Computed values

| crystal | symmetry | theory | result |
|---|---|---|---|
| monoclinic HfCrCuS₄ | #8 | r2SCAN | mean phonon frequency (Cu) 120 cm-1; mean phonon frequency (Cr) 215 cm-1; mean phonon frequency (Hf) 107 cm-1; mean phonon frequency (S) 266 cm-1 |
| trigonal Cr₂SeS₃ | #156 | r2SCAN+rVV10 | mean phonon frequency 257 cm-1; Debye temperature of the mean phonon frequency 493 K; widest phonon gap 0 cm-1; zero point energy 47.8 meV/atom; isochoric specific heat at 298 K 0.466 J/(g K) |